crystal & space group & system & theory & result \\
\hline
BaCaZnS3 & #63 & neutral Zn vacancy (V(Zn)), 36-atom cell, from the pure elements & SevenNet-0 (machine-learned potential) & defect formation enthalpy ΔHf 2.58 eV \\
L12 TiPt3 & #221 & - & OFR2 & electronic DOS in a window of about ±0.4 eV centered on the Fermi energy 0.702 states/eV per atom \\
Ba3SnN & #194 & neutral Sn vacancy (V(Sn)), 30-atom cell & r2SCAN & electronic DOS in a window of about ±0.4 eV centered on the Fermi energy 0.681 states/eV per atom \\
TiVRhGa & #216 & - & r2SCAN & V/N 14.4 Å3/atom \\